Simulation summary

Crystal & Symmetry & Theory & WGP extinction ratio at 365 nm [dB] & 365 nm transmittance as a wire-grid polarizer [%] \\
\hline
Ta3NbMo2C2N4 & Pm & Meep, on r2SCAN & 47.4 & 59 \\